crystal & space group & theory & result \\
\hline
PdAsS(100) slab & P213 & r²SCAN & adsorption energy E_ads of C at the r2SCAN level 3.832 eV; ΔE_CH3* (r2SCAN) 0.37 eV; atomic carbon adsorption energy minus CH3 adsorption energy from the r²SCAN meta-GGA 3.46 eV \\
AgYS2(10-11) slab & R3m & r²SCAN & surface energy γ 0.52 J m-2 \\